DFT results

Q: What does vdW-DF3-opt1 give for Nb3Rh (P4/mmm)?
A: The density of states within about 0.2 eV of the Fermi energy is 0.896 states/eV per atom, the mean carrier speed at the Fermi energy is 3.823 10⁵ m/s and the E − E(Pm3̄n) is 41.21 meV per atom.

Q: What does rVV10 give for C₂BrNO (#2)?
A: The modulus of rigidity (Hill average) is 4.05 GPa, the Hill Young's modulus EH is 10.60 GPa and the Poisson's ratio (Hill) is 0.307.

Q: What does LDA give for Nb3AsP2 (P-6m2)?
A: The calculated energy band gap is 0.00 eV.

Q: What does PBEsol give for V₄FeCo₅Al₂ (#139)?
A: The density of states within about 0.4 eV of the Fermi energy is 1.020 states/eV per atom, the spin polarisation in the vicinity of the Fermi level is 33.04 %, the modulus of rigidity (Hill average) is 85.89 GPa, the Hill Young's modulus EH is 226.9 GPa, the maximum phonon frequency at Γ (simulation cell) is 360.7 cm^-1 and the highest spin magnetic moment among all atomic sites is 1.239 μB.